Crystal	Space group	System	Functional	Remark	σ_n(T = 300 K) for direct multiphonon capture of an electron at a defect of charge +3 [cm²]
wurtzite GaN	P63mc	B at the Ga position neighboring a N vacancy defect (BGa–VN), net spin 0 μB at charge +3 and 1 μB at charge +2	HISS + one-dimensional multiphonon theory with HSE06 coupling	one charge is never the lowest (negative U); from an extrapolated curve; other routes probably dominate; such values missed their lab check badly, and real capture can be far faster	9.7e-20